Computed values

[r2SCAN+rVV10] a free-standing (110) film of 8 cation layers cut from polar orthorhombic (Pca21) Hf0.5Zr0.5O2, polar axis c, Hf and Zr in alternate planes, with 3 HF taken up on each face per 37 Å² cell (remark: not checked against measurements): bulk-referenced out-of-plane strain between cation planes 1 and 2 (labeled from the surface, two-face average) = 3.0 %, bulk-referenced out-of-plane strain between cation planes 2 and 3 (labeled from the surface, two-face average) = -1.7 %, bulk-referenced out-of-plane strain between cation planes 3 and 4 (labeled from the surface, two-face average) = 2.3 %, bulk-referenced out-of-plane strain between cation planes 4 and 5 (labeled from the surface, two-face average) = -1.2 %
[r2SCAN+rVV10] vacuum-separated ZrO2 (101) slab containing 5 cation planes and constructed from the tetragonal structure (space group P42/nmc), indexed in a 3.6 × 3.6 × 5.2 Å basis, double-sided HCl adsorption, 3 per side per 45 Å² cell (remark: not checked against measurements): bulk-referenced out-of-plane strain between cation planes 1 and 2 (labeled from the surface, two-face average) = 3.3 %, bulk-referenced out-of-plane strain between cation planes 2 and 3 (labeled from the surface, two-face average) = 1.5 %
[r2SCAN+rVV10] free-standing HfO2 slab (parent phase: monoclinic P21/c, orientation: (111), cation layers: 5), F substituted for O at 2 F per O, 2 O replaced per 49 Å² on each face (remark: not checked against measurements): bulk-referenced out-of-plane strain between cation planes 1 and 2 (labeled from the surface, two-face average) = 0.6 %, bulk-referenced out-of-plane strain between cation planes 2 and 3 (labeled from the surface, two-face average) = 0.1 %